Compound	Symmetry	Case	Theory	Remark	Result
tetragonal LaSF(001) slab	P4/nmm	-	HSE06, as a correction to r²SCAN+rVV10	-	ionisation energy by HSE06 6.99 eV; electron affinity by HSE06 4.60 eV
tetragonal In2AlP3	I-4m2	-	r²SCAN+rVV10	-	elongation of the equilibrium shape 1; flatness of the equilibrium shape 1.01; share of the equilibrium shape on its main form of face 67 %; mean surface energy of the equilibrium shape 0.93 J/m²; formation energy of a 5 nm particle -0.280 eV per atom; sphericity of the equilibrium shape 0.91
orthorhombic Sc2RhSn6	Cmmm	-	r²SCAN	-	shear modulus 37 GPa; Young's modulus 95 GPa
rhombohedral HgAl2S2	R-3m	-	vdW-DF3-opt2	-	density 4.38 g/cm³; energy above competing phases 51 meV/atom
tetragonal Sr2CuFeO3S	P4/nmm	-	r²SCAN	-	energy of the cheapest swap of two unlike atoms 2.22 eV
BaDy2MnO5	Pnma	-	r²SCAN+U	-	bulk modulus 135 GPa
monoclinic MgGa2SnN4	Pc	-	r²SCAN	-	magnetic moment 0.00 μB per atom
monoclinic Cu2MgSiTeSe3	Cm	-	r²SCAN+rVV10	-	formation energy -0.54 eV per atom
inverse spinel Zn2SnO4	Imma	(001) surface	r²SCAN	-	surface energy 1.39 J/m²
tetragonal Cu6MnWSe8	P-4m2	-	r²SCAN+rVV10	-	magnetic moment 0.19 μB per atom
orthorhombic Ba2ZnAs2	Ibam	-	r²SCAN	-	bulk modulus 41 GPa
ZrVO4	P2/c	-	HSE06	-	calculated least direct gap 3.02 eV; calculated band gap with spin-orbit coupling 2.93 eV
trigonal Bi4As2S3	P-3m1	nitrogen at an interstitial site (N_i)	the study of a defect (r²SCAN+rVV10, against HSE06's band edges)	-	defect's formation energy in mid-gap, under the growth that favours it 2.72 eV; interstitial's formation energy in mid-gap, from its element 1.69 eV
ScGe2	Cmcm	-	r²SCAN	-	shear modulus 60 GPa; Young's modulus 147 GPa
cubic TiIr	Pm-3m	-	r²SCAN	-	magnetic moment 0.36 μB per atom
trigonal Ga2Al4O9	P-3c1	-	r²SCAN	-	density 4.88 g/cm³; energy above competing phases 14 meV/atom; cohesive energy 5.93 eV/atom
trigonal Hf3OsCu2(11-20) slab	P-3m1	-	r²SCAN	-	surface energy 1.99 J/m²
trigonal Zr2TiC3	P-3m1	-	r²SCAN	-	volume 12.1 Å³ per atom
monoclinic Rb3FeO3(11-1) slab	C2/m	-	r²SCAN+U	with the H2O split	adsorption energy of H2O on a metal or metalloid ion -1.84 eV; adsorption energy of H2O on a metal or metalloid ion less that of NH3 -1.16 eV
tetragonal Ni15Zn4Al(115) slab	P4/mmm	-	RPBE	-	adsorption energy of whole H2O in RPBE -0.13 eV
monoclinic Sr2NbN3	C2/c	-	r²SCAN	-	formation energy -1.30 eV per atom
tetragonal FeCoSn4	I422	-	r²SCAN	-	formation energy 0.14 eV per atom
rhombohedral NbTeS	R3m	-	r²SCAN+rVV10	the magnetic order is undecided	magnetic moment 0.26 μB per atom
orthorhombic Na2PtSe2	Cmc21	-	optB86b-vdW	-	formation energy -0.81 eV per atom